Simulation summary

Task: estimate the PBEsol result for Mg2ScPd3 (P4/mmm).
Answer: enthalpy of formation -0.78 eV atom⁻¹